First-principles data

- nickel disulfide (P-3m1): rSCAN near-Fermi-level density of states (DOS, window half-width ≈ 0.2 eV) 0.390 states/eV per atom, average v_F 3.894 10⁵ m/s
- Ta-Ir-Ga compound TaIrGa5 (P4/mmm): r2SCAN meta-GGA (remark: doubtful) near-Fermi-level density of states (DOS, window half-width ≈ 0.2 eV) 0.376 states/eV per atom
- Ti-Rh-In compound TiRh2In (Fm-3m): HISS near-Fermi-level density of states (DOS, window half-width ≈ 0.2 eV) 0.580 states/eV per atom, average v_F 3.901 10⁵ m/s
- Sc-Pd-Mg compound ScPd2Mg2 (P-3m1), constrained to the ScPd2In2 lattice: DFT-LDA near-Fermi-level density of states (DOS, window half-width ≈ 0.2 eV) 0.566 states/eV per atom